{"compound": "monoclinic C6H5Cl2NaO4S", "space_group": "P2_1/c", "system": "C vacancy (V(C)), 4e site (0.42, 0.07, 0.75), in equilibrium with the decomposition products of the host", "method": "r2SCAN+rVV10 with HSE06 band edges", "remark": "further charges may be stable", "formation energy for E_F in the middle of the band gap [eV]": 0.62}
{"compound": "monoclinic Rb3Tl2I5", "space_group": "C2/m", "system": "Rb vacancy (V(Rb)), 4i site at (0.2, 0, 0.8), under the growth conditions most favorable for the defect", "method": "r2SCAN+rVV10 with HSE06 band edges", "remark": "further charges may be stable", "formation energy for E_F in the middle of the band gap [eV]": 0.44}
{"compound": "orthorhombic Bi4Cu4S9", "space_group": "Pnma", "system": "F substituting for S (F(S)), 4c site (0.03, 0.25, 0.88), most favorable growth conditions for this defect", "method": "r2SCAN with HSE06 band edges", "formation energy for E_F in the middle of the band gap [eV]": 0.61}
{"compound": "sphene (calcium titanosilicate)", "space_group": "C2/c", "system": "La substituting for Ca (La(Ca)), Δμ at the growth limit of lowest defect ΔH_f", "method": "r2SCAN with HSE06 band edges", "remark": "further charges may be stable", "formation energy for E_F in the middle of the band gap [eV]": -1.66}
{"compound": "Ca2Sb2S5", "space_group": "P21/c", "system": "Ca on Sb's site, site 4e at 0.38 0.66 0.95, in the growth that favours it most", "method": "r2SCAN+rVV10 with HSE06 band edges", "remark": "further charges may be stable", "formation energy for E_F in the middle of the band gap [eV]": 0.62}
{"compound": "RbSbS2", "space_group": "P-1", "system": "interstitial H, in the growth that favours it most", "method": "r2SCAN+rVV10 with HSE06 band edges", "formation energy for E_F in the middle of the band gap [eV]": 1.25}
{"compound": "cubic Mg3HgS4", "space_group": "P-43m", "system": "Al substituting for Mg (Al(Mg)), Δμ at the growth limit of lowest defect ΔH_f", "method": "r2SCAN with HSE06 band edges", "formation energy for E_F in the middle of the band gap [eV]": -0.31}
{"compound": "orthorhombic Os2Si3 (osmium sesquisilicide)", "space_group": "Pbcn", "system": "Sb substituting for Si (Sb(Si)), Wyckoff 8d, x = 0.13, y = 0.4, z = 0.4, optimal growth conditions for forming this defect", "method": "r2SCAN with HSE06 band edges", "formation energy for E_F in the middle of the band gap [eV]": 1.11}
{"compound": "tetragonal PbTiO3", "space_group": "P4mm", "system": "Ti vacancy, in the growth that favours it most", "method": "r2SCAN with HSE06 band edges", "formation energy for E_F in the middle of the band gap [eV]": 0.85}
{"compound": "hexagonal CaP (calcium monophosphide)", "space_group": "P-62m", "system": "O substituting for P (O(P)), 4h (1/3, 2/3, z) site with z = 0.2, growth conditions minimizing the defect formation energy", "method": "r2SCAN with HSE06 band edges", "formation energy for E_F in the middle of the band gap [eV]": 1.77}
{"compound": "C4H4CaO6", "space_group": "C2/c", "system": "S on O's site, site 8f at 0.1 0.46 0.8, in equilibrium with the phases into which the crystal would decompose", "method": "r2SCAN+rVV10 with HSE06 band edges", "formation energy for E_F in the middle of the band gap [eV]": 1.25}
{"compound": "Hg2ZnSe3", "space_group": "Cc", "system": "Se vacancy, site 4a at 0.15 0.09 0.39, in the growth that favours it most", "method": "r2SCAN+rVV10 with HSE06 band edges", "remark": "further charges may be stable", "formation energy for E_F in the middle of the band gap [eV]": 0.88}